Simulation summary

gaseous WH2Cl⁻, quintet, anion of: chlorodihydridotungsten | ωB97X-D3(BJ) | W–H interatomic distance (central atom to ligand) 1.769 Å | W–Cl separation 2.418 Å | angle subtended at W by Cl and H 136 degrees | θ(H–W–H) 88 degrees
gaseous WHF2⁺, triplet, cation of: difluorohydridotungsten | ωB97X-D3(BJ) | W–H separation 1.678 Å | W–F interatomic distance (central atom to ligand) 1.784 Å | θ(F–W–F) 144 degrees | angle subtended at W by F and H 108 degrees
gaseous WHCl3 | PBE0-D3(BJ) | W-H bond distance, center to ligand 1.664 Å | W-Cl bond distance, center to ligand 2.232 Å | intrinsic atomic orbital (IAO) charge of the central W atom 0.99 e | q_Bader(W), central atom 1.83 e
gas-phase protolysis WH2Cp2 + N2H4 → WH(NH2NH)Cp2 + H2 | ωB97X-D3(BJ) | d(W-H) for the reacting bond of reactant 1 1.70 Å | W–H Mayer bond order in the first reactant (reacting bond) 0.90 | Hirshfeld charge q_W in reactant 1 0.17 e | d(H–N) of the reacting bond in the second reactant 1.02 Å | second-reactant Mayer bond order for the H–N bond that undergoes reaction 0.99
the gas-phase ligand exchange WOCl4 + Si2H6 → WH(O)Cl3 + SiH3SiH2Cl | ωB97X-D3(BJ) | distance between the newly bonded W and H atoms in the first product 1.69 Å | BO_Mayer(W–H) of the new bond in product 1 0.91 | net atomic charge of W in the first product by Hirshfeld partitioning 0.64 e | distance between the newly bonded Si and Cl atoms in the second product 2.06 Å | Mayer bond order of the second product's new silicon–chlorine bond 1.11 | reaction-site Si charge in product 2 (Hirshfeld partitioning) 0.25 e
gaseous WHCl2⁺, triplet, cation of: dichlorohydridotungsten | ωB97X-D3(BJ) | W–H separation 1.680 Å | W–Cl interatomic distance (central atom to ligand) 2.163 Å | θ(Cl–W–Cl) 140 degrees | angle subtended at W by Cl and H 110 degrees
gaseous WHCl5⁺, doublet, rearranged, cation of: pentachlorohydridotungsten | ωB97X-D3(BJ) | W–H separation 3.230 Å | minimum internuclear distance r_min(W–Cl) 2.191 Å
the transition state of the gas-phase silylation WH2Cp2 + Si2H6 → WH(SiH3)Cp2 + SiH4, singlet path | ωB97X-D3(BJ) | W-H distance (breaking bond) 1.73 Å | Mayer bond order (MBO) of the W–H bond being broken 0.55 | breaking-bond distance r(Si–Si) 2.72 Å | Mayer BO (Si-Si, breaking) 0.59 | bond-forming W···Si distance 2.72 Å | W–Si Mayer bond order (forming bond) 0.64